## Fe2InO4 (space group R-3m), -1.5% biaxial strain parallel to (0001)
PBEsol results
mean density of states in a window of roughly ±0.2 eV centred on E_F: 0.550 states/eV per atom
DOS spin polarization near E_F: -78.47 %
largest on-site spin moment: 3.793 μB
strain energy: 5.511 meV atom⁻¹
⟨σ_∥⟩ (tension positive): -4.650 GPa

## CuPt (space group P-6m2)
LDA results
remark: doubtful
mean density of states in a window of roughly ±0.2 eV centred on E_F: 0.423 states/eV per atom